GeH4 in I-43m
functional: HSE06+D3
calculated smallest direct gap: 7.597 eV

Ga2AlPAs2 in Imm2, -3% biaxial strain in the (010) plane
functional: HSE06@PBE
calculated smallest direct gap: 1.768 eV

LiTaS3 in Pnma
functional: HSE06
calculated smallest direct gap: 0.956 eV

ordered SnSe0.5Te0.5 in Cm, -1% uniaxial strain along [100]
functional: HSE06
calculated smallest direct gap: 1.129 eV

Li2CdGeS3Se in Cm
functional: SCAN
calculated smallest direct gap: 2.322 eV

In2HfBr2I4 in C2/m, -3% biaxial strain in the (100) plane
functional: HSE06
calculated smallest direct gap: 2.855 eV
hole mass (harmonic mean over directions): 0.703 m_e
energy relative to the unstrained cell: 4.683 meV/atom
mean in-plane stress, positive in tension: -0.661 GPa

TlSiP in R3m
functional: HSE06
calculated smallest direct gap: 0.465 eV
hole mass (harmonic mean over directions): 0.107 m_e

NOClF4 in I4cm, at 1 GPa
functional: HSE06+D3
calculated smallest direct gap: 3.744 eV
hole mass (harmonic mean over directions): 6.268 m_e

Ba3ZnP2O in P4/mmm, at 3 GPa
functional: GW (G₀W₀@r2SCAN)
calculated smallest direct gap: 1.211 eV

K3In2Br5 in I4/mmm
functional: HSEsol
calculated smallest direct gap: 2.310 eV

tetragonal CaTiO3 in I4/mcm, -1.5% uniaxial strain along [110]
functional: CAM-B3LYP
calculated smallest direct gap: 6.906 eV
observed: unstrained CaTiO3 (orthorhombic perovskite, Pnma): smallest direct gap = 3.5 eV (Gamma-Gamma, approximate)

YInCu2Te4 in P2/m
functional: HSE06
calculated smallest direct gap: 0.573 eV
median energy of the optical transitions: 3.619 eV